First-principles data

compound	symmetry	case	theory	result	observed
NiNbO₄ (001) surface	P2/c	5.0 Å film	r²SCAN	γ_surf 1.1 J m⁻²	-
Cd2Ta2O7	Fd-3m	-	PBEsol	lattice constant a 10.39 Å	a = 10.376 Å (cubic, romeite type)
monoclinic lithium zirconium oxide	-	-	MACE-MPA-0+D3(BJ) (machine-learned potential)	volume per atom 10 Å³/atom	-
Hg₄ZnTe₅ (100) surface	I-4m2	9.3 Å film	Stillinger-Weber (force field)	γ_surf 0.5 J m⁻²	-
ScGaN₂	P4/mmm	-	r²SCAN	calculated E_gap 0.0 eV	-
Ti₆CN₅	P2/m	Pb-for-Ti substitution (site 2 of 4), 1 in 12	r²SCAN	electronic DOS in a window of about ±0.4 eV centered on the Fermi energy 0.398 states/eV per atom	-
SnPtS₄	C2/m	-	HSE06	calculated E_gap 1.3 eV	-
Cu	Fm-3m	(111) surface, 8.3 Å film	PBE	calculated E_gap 0.0 eV	bulk Cu (Fm-3m): band gap 0 eV (a metal, no gap)